Simulation summary

When In3AlGa2N5As in Cm is calculated with PET-OMat-S (machine-learned potential), the G_VRH is 49.18 GPa, the isotropic Young's modulus in the Voigt–Reuss–Hill (VRH) scheme is 128.5 GPa, the maximum zone-centre vibrational frequency of the computational cell is 608.0 cm⁻¹, the energy relative to the composition-weighted average of In3Ga3N5As and In3Al3N5As in their Cm forms is -3.710 meV atom⁻¹, the Voigt-Reuss-Hill Poisson ratio ν_VRH is 0.306 and the hardness (Vickers, empirical estimate) is 7.427 GPa.
We ran PET-OMat-S+D3(BJ) (machine-learned potential) on W2S2SeTe in Cm, #8 and found that its bulk modulus is 58 GPa.
We ran HSE06 on the (101) face of Mg2Sc2Ir4B in I4/mmm, #139 (4.7-Å-thick slab) (remark: doubtful: it includes the strain energy of another functional's geometry) and found that its surface energy per unit area is 1.8 J m-2.
We ran PBEsol on BaSrCuO3 in C2/c, #15 (remark: doubtful: it relaxed to a cell whose proportions differ from the given one's by over 8%) and found that its cell volume per atom is 15 Å³/atom.